Calculations on [AlF(CH₃CH(CH₂)CH₃)3] adsorbed on Al₃Ti(110) terminated by a layer of Al atoms with rev-vdW-DF2 yield a shortest F–Al bond length between adsorbate and surface of 1.83 Å, a max. Al-C bond length (adsorbate) of 2.05 Å, a longest C-C bond length in the adsorbate of 1.54 Å and an intramolecular Al–F bond length of the adsorbed species of 1.88 Å. With r²SCAN+rVV10, we obtain for XeF₂/NiAl(110), clean surface (coverage 1.08 per nm², reacted: split into Xe (unbound) and 2 × F (on Al), 2 Xe-F bonds opened) a shortest bond from adsorbate F to surface Al of 1.87 Å. With rev-vdW-DF2, we obtain for F adatom on the Al-terminated (110) surface of Al₃Ta a shortest F–Al bond length between adsorbate and surface of 1.91 Å. Calculations on fluorine atom adsorbed on the clean (10-10) facet of AlN (coverage of 1.08 nm⁻²) with r²SCAN+rVV10 yield a shortest bond from adsorbate F to surface Al of 1.66 Å.